Computed values

| Compound | Symmetry | Theory | Refractive index at 589 nm for light polarized nearly perpendicular to the ab plane | Refractive index n$_b$ at 589 nm | Refractive index at 589 nm for light polarized at 6° to a |
|---|---|---|---|---|---|
| RbGdSiSe$_4$ | P2$_1$ | r²SCAN+rVV10 shifted to the HSE06 gap | 2.33 | 2.42 | 2.47 |